Calculated properties

| formula | symmetry | case | experimental value | theory | remark | magnetic moment [μB/atom] |
|---|---|---|---|---|---|---|
| Mn6Al2O | P-3m1 | - | - | HSE12s | - | 2.71 |
| TiNb<sub>3</sub>S<sub>4</sub>Se<sub>4</sub> | P3m1 | - | - | optB88-vdW+SOC | - | 0.04 |
| C6H16CoN10O8 | P-1 | +1.2% biaxial strain in the (001) plane | - | r²SCAN+rVV10 | - | 0.07 |
| MoP<sub>2</sub> | Pa-3 | - | - | r²SCAN | - | 0.77 |
| MnTe | I-4m2 | - | - | r²SCAN-L | - | 0.00 |
| Cr<sub>3</sub>Pt<sub>7</sub> | C2/m | - | Cr0.3Pt0.7 (phase not stated): saturation moment per atom = 0.52 μB (20 K, ordered alloy) | r²SCAN | - | 0.90 |
| Heusler FeCo<sub>2</sub>Ge | - | - | saturation moment per atom = 1.39 μB (at 4.2 or 5 K) | r²SCAN | - | 1.50 |
| MgMnSe<sub>2</sub> | P-4m2 | - | - | PBEsol+SOC | - | 1.25 |
| SrMnGa<sub>3</sub> | Pm-3m | - | - | HSE06 | - | 0.00 |
| MnNiS<sub>2</sub> | R-3m | - | - | GGA-PBEsol | - | 0.57 |
| Mo<sub>4</sub>Co<sub>3</sub>Pt<sub>3</sub> | P3m1 | constrained to the Mo<sub>4</sub>Co<sub>3</sub>Ni<sub>3</sub> lattice | - | r²SCAN | - | 0.52 |
| Mn<sub>2</sub>FeCoNi<sub>2</sub> | P3m1 | - | - | SOGGA | - | 1.94 |
| MoFe<sub>4</sub>Au | F-43m | - | - | TM | doubtful | 1.09 |
| NbPt<sub>2</sub>Ni | I4/mmm | constrained to the HfPt<sub>2</sub>Ni lattice | - | PBEsol+SOC | - | 0.00 |
| EuNiSn3 | I4mm | - | - | BEEF-vdW | - | 1.39 |
| PuGe<sub>3</sub> | Pm-3m | - | - | GGA-PBEsol | not the ground state | 0.00 |
| Co<sub>3</sub>Ge | P6<sub>3</sub>/mmc | - | - | vdW-DF-cx | - | 0.78 |
| cubic perovskite BaNpO<sub>3</sub> | - | - | - | HISS | - | 0.60 |
| Ti<sub>3</sub>TaCo<sub>4</sub>Si<sub>4</sub> | Pmm2 | constrained to the Ti<sub>3</sub>TaCo<sub>4</sub>Al<sub>4</sub> lattice | - | HISS | - | 0.56 |
| FeIn5 | I4/mcm | - | - | HSE06 | - | 0.47 |
| Zn<sub>4</sub>CoIr<sub>7</sub> | C2 | - | - | WC | - | 0.18 |
| VAsSiO | Pmma | - | - | r²SCAN | - | 0.52 |
| RhCo<sub>3</sub> | P-6m2 | - | - | HSE06 | - | 1.58 |
| FeF<sub>3</sub> | Pm-3m | up-up-down-down spin configuration | - | OFR2 | - | 0.00 |